DFT results

formula & space group & case & functional & remark & result \\
\hline
RbNaCuAs & P2$_{1}$/m, #11 & neutral V$_{\mathrm{As}}$ center, 32-atom simulation cell, with respect to the elemental phases & N12 & - & ΔE$_{f}$ 2.93 eV \\
Mg2MnI6 & - & neutral Mn vacancy in a sheet, 36-atom cell, from the pure elements & r²SCAN+rVV10 & doubtful: it includes the strain energy of another functional's geometry & ΔE$_{f}$ 4.11 eV \\
Cu$_{3}$AsS$_{4}$ & P$\bar{4}$3m, #215 & neutral Cl$_{\mathrm{i}}$ center, 32-atom host supercell & r²SCAN+SOC & - & D(E) averaged from about 0.4 eV below to about 0.4 eV above E$_{F}$ 0.313 states/eV per atom \\
KCdFCl$_{2}$ & P2$_{1}$/m, #11 & - & PBEsol & - & V/N 25.0 Å³ per atom \\